Simulation summary

## Co1 Te2 V1 (#14)
r2SCAN+rVV10 results
largest spin moment within a sphere: 1.84 μB
best other order less best altermagnet: -58 meV per magnetic atom

## La3ZnAlS7 (P63)
DFT-r2SCAN results
bulk modulus: 59 GPa

## Ba2LaHfO6 (C2/m)
DFT-r2SCAN results
shear modulus: 42.1 GPa
Young's modulus: 112 GPa
Poisson ratio: 0.33
density: 6.85 g/cm³
hydrostatic bulk modulus: 107 GPa
universal anisotropy index: 0.35

## K2MgUS4 (P2/m)
r2SCAN+rVV10 results
net moment: 0.25 μB/atom

## rhombohedral Rb$_3$Mn$_2$Br$_8$ (R$\bar{3}$m, No. 166)
r2SCAN+U+rVV10 results
magnetisation: 0.23 T
spin polarisation at Fermi level: 100 %

## monoclinic Ni$_2$Pt$_8$Ge (C2/m, No. 12)
DFT-r2SCAN results
nearest neighbours (Ni–Pt): 2.52 Å
nearest neighbours (Pt–Ge): 2.60 Å
nearest neighbours (Pt–Pt): 2.69 Å

## triclinic Mg$_4$Pd$_9$Al$_{24}$ (P$\bar{1}$, No. 2)
DFT-r2SCAN results
mean Bader basin volume (Mg): 6.6 Å³
mean Bader basin volume (Pd): 35.1 Å³
mean Bader basin volume (Al): 11.5 Å³

## Y4SnPSe2 (P2/m)
r2SCAN+rVV10 results
energy of formation: -1.74 eV/atom

## In4Bi (Cmce)
r2SCAN+rVV10 results
volume: 28.9 Å³/atom

## tetragonal SrLa$_2$MgCo (P4/mmm, No. 123)
DFT-r2SCAN results
width of hyperbolic range: 0.00 eV
mean interband ε2 from 800 to 2500 nm: 34

## monoclinic PuTiF$_7$ (P2$_1$, No. 4)
DFT-r2SCAN results
site moments (Pu): 4.33 μB
site moments (Ti): 0.06 μB

## monoclinic Zr$_2$Ru$_3$Si$_4$ (C2/c, No. 15)
DFT-r2SCAN results
remark: metallic, and in good metals electrons carry most of the heat
bulk over shear modulus: 1.88
longitudinal sound speed: 6.90 km/s
transverse sound speed: 3.85 km/s
mean sound speed: 4.28 km/s
Debye temperature: 519 K
minimum lattice thermal conductivity: 1.3 W/(m K)